Computed values

Mn2Ru4SbAs (P4/mmm) / MACE-MPA-0 (machine-learned potential) / alloy formation enthalpy from the Fm-3m parent compounds MnRu2Sb and MnRu2As 4.249 meV/atom